First-principles data

Compound & Space group & Functional & Result \\
\hline
Sc3SnN & Pm-3m & r²SCAN & 2p orbital population per N atom (occupied states) 4.2; EF-referenced center of mass of the occupied N 2p partial DOS -4.75 eV \\
TiNbVSn & F-43m & r²SCAN & plasma frequency 0.52 eV; r.m.s. Fermi speed 2.07 ×10⁵ m/s; ρ·λ 419 ×10⁻¹⁶ Ω m²; degree of transport spin polarisation 68 % \\
La2NiRh3Si4 & P-4m2 & r²SCAN & single-crystal elastic constant C11 206 GPa; single-crystal elastic constant C12 100 GPa; single-crystal elastic constant C13 121 GPa; single-crystal elastic constant C33 189 GPa; single-crystal elastic constant C44 66.0 GPa; single-crystal elastic constant C66 1.6 GPa \\
RbRhNp2S4 & Cmcm & r²SCAN & mean Bader charge on rubidium atoms 0.81 e; mean Bader charge on rhodium atoms 0.02 e; mean Bader charge on neptunium atoms 1.84 e; mean Bader charge on sulfur atoms -1.13 e \\
GeSb2Se4 & R3m & r²SCAN+rVV10 & formation energy relative to the convex hull 45 meV/atom; atomization energy per atom 3.15 eV atom⁻¹; density 5.78 g/cm3; formation energy E_f calculated with spin–orbit coupling (SOC) -0.225 eV atom⁻¹ \\
Zr4SnSiC2 & P-6m2 & r²SCAN & unscreened free-electron (Drude) plasma energy 4.00 eV; lowest of the three principal unscreened plasma energies 2.26 eV; lowest plasmon excitation energy 18.18 eV; solar absorptance of an opaque sample 46 %; visible light transmission (VLT) through a 10 nm film 27 %; energy width ΔE of the hyperbolic window 0.00 eV \\
Ca5Pt2Ag2 & Cmce & r²SCAN & DOS at the Fermi level 0.50 per eV per atom \\
LiCaGe & Pnma & r²SCAN & wavelength at the reflectance minimum 530 nm; reflectance at the local minimum of the reflection spectrum 27 % \\